Simulation summary

TASK run on In on Hf's site near the interface of amorphous HfO2 on amorphous InGaZnO4, 5.7 Å into the amorphous HfO2 from interface 1, at a site bonded to 7 O (remark: one site in one model; shallow levels aren't counted) finished: stable charge state at the a-InGaZnO4 VBM = 1 e, stable charge state with the Fermi level at the conduction band minimum of a-InGaZnO4 = -1 e